r²SCAN gives an O atom (bonded to 1 In and 2 Ga; to 2 In and 2 Ga without the defect; 2.97 Å from the defect) at an O vacancy (charge +2; the missing O was bonded to 1 In and 3 Ga; nearest metals Ga at 2.2 Å, Ga at 2.3 Å, Ga at 2.3 Å, In at 2.7 Å and Ga at 3.0 Å) in amorphous In-Ga oxide (In:Ga = 1:1) (remark: such values missed their lab check; a learned potential made the glass) a C_Q(¹⁷O) of 4.71 MHz and an asymmetry ηQ of the quadrupole coupling tensor of 0.32.
PBEsol on HSE06 geometries predicts that the La_Hf–Nb_Hf center in monoclinic hafnium oxide (P21/c) (charge +1, spin 1/2, about C1 symmetry, nucleus: Nb with 7 O at 1.87 to 2.27 Å, part of the defect, 4.62 Å from the atom with the most spin) (remark: not checked against measurements; the sign means little, as η is near 1) has an eQV_zz/h of the ⁹³Nb nucleus of 72.7 MHz.
HSE06 ΔSCF on r2SCAN geometries gives the F_O–Va_O center in hafnium silicate (I41/amd) (charge +3, atom: Hf with 7 O at 2.08 to 2.28 Å and 1 F at 2.20 Å, 2.2 Å from the defect) (remark: such values missed their lab check, which had only other elements; the frozen core may make Hf's shifts 10 to 20% too large) a Hf 4f BE shift vs. pristine crystal of 0.91 eV.
r²SCAN predicts that Ru on Zn's site in wurtzite ZnO (P63mc) (remark: this charge state isn't settled) has a nearest-neighbour Ru–O distance, charge state +3 of 1.82 Å, a Ru dopant offset from the lattice site at q = +3 of 0.32 Å, a nearest-neighbour Ru–O distance, charge state +2 of 1.90 Å, a Ru dopant offset from the lattice site at q = +2 of 0.32 Å, a nearest-neighbour Ru–O distance, charge state +1 of 1.99 Å and a Ru dopant offset from the lattice site at q = +1 of 0.34 Å.
RPBE//r2SCAN+rVV10 predicts that the initially clean SrO-terminated tetragonal SrTiO3(001) slab with 9.9 HCl per square nanometre adsorbed (in-plane supercell area: 1.21 nm2) (remark: a rebuilt layer, which a real surface needn't reach) has a change in vacuum level on surface modification, aligned to the potential in the slab interior of 4.30 eV.
PBE0-D3(BJ)//ωB97X-D3(BJ) (ωB97X-V for some structures) gives the gas-phase ligand exchange Ru(acac)2(CO)2 + BH3 → RuH(acac)(CO)2 + BH2OC(CH3)(CHC(CH3)(O)) (acac: acetylacetonate) (remark: not checked against measurements) a singlet TS enthalpy at 298 K with respect to the isolated reactants (step 1 of 2) of -26.3 kJ/mol.
rev-vdW-DF2//r2SCAN+rVV10 gives the etch step *Zr + *OH + HF(g) + H2O(g) → *Zr-F + H2O(g) + H2O(g) (HF turning OH into H2O, with H2O as the proton's relay) on m-ZrO2(001) with a bridging OH density of 7.5 nm⁻² (lateral cell size: 1.07 nm²) (remark: not checked against measurements; a better way to the gas may need less) an energy cost of releasing both volatile products from the surface into the gas phase of 1.26 eV.
rev-vdW-DF2//r2SCAN+rVV10 predicts that the ligand transfer F* + BCl3 → Cl* + BFCl2, which hands Cl to a top Hf atom (originally bonded to 6 F; already with 2 Cl in place of as many F) on HfF4 surface with (100) orientation (in-plane supercell area: 1.52 nm2) (remark: not checked against measurements; other bonds change too) has a reaction energy from the separated reactants to the separated products of 0.33 eV, a reaction energy from the separated reactants to the adsorbed products, before desorption of -0.16 eV and a desorption energy (E_des) of the gas-phase product of 0.49 eV.
r2SCAN+rVV10 predicts that the band of the bend of GeH bonded to Ge and two Si (2 modes per cell) at the reacting site before the step Br* + H* → HBr(g) (at the two atoms of one dimer (Ge-Br and Ge-H)) on Si(001)-(2×1) surface terminated with hydrogen except at the reaction site (slab model with a cell area of 2.4 nm²) has a harmonic vibrational frequency (intensity-weighted average) of 561 cm⁻¹ and a harmonic wavenumber with deuterium substituted for hydrogen of 401 cm⁻¹.
r2SCAN on HSE06 geometries gives the S_C–Ti_Si center in 4H-silicon carbide (4H polytype, charge 0, spin 1, on the quasi-cubic site of C and the quasi-cubic site of Si, about C3v symmetry, nucleus: C with 4 Si at 1.86 to 1.89 Å, 5.31 Å from the atom with the most spin, mean of 3 alike) (remark: in a test radical the isotropic part was over 25% off the all-electron value) an isotropic HFCC for ¹³C of 4.66 MHz and a ¹³C anisotropic hyperfine parameter b (A∥ = a + 2b) of 0.41 MHz.
r2SCAN+rVV10 predicts that the reaction Sn-O + H2 → Sn-H + H-O of one molecule with one Sn-O bond in ZnSnO3 in the amorphous state (at one representative 2.18 Å Sn–O bond, attacked Sn coordinated by 6 O, leaving O by 1 Zn and 2 Sn at 96° and 118° to that bond) (remark: this method missed its lab check on reaction energies; a learned potential made the glass; the search is unsure in glasses with a metal; reducing the cations instead may be far more favourable; the molecule falls apart with no barrier) has a ΔrG at 25 °C and gas partial pressures of 1 bar each of 1.79 eV, a ΔrG at 400 °C and gas partial pressures of 1 bar each of 2.29 eV and a ΔrG at 900 °C and gas partial pressures of 1 bar each of 2.97 eV.
PBE0-D3(BJ)//ωB97X-D3(BJ) predicts that the gas-phase dissociation TiPh(OMe)3 → TiPh(OMe)2 + OCH3 (remark: not checked against measurements) has a BDE at 0 K of 4.12 eV.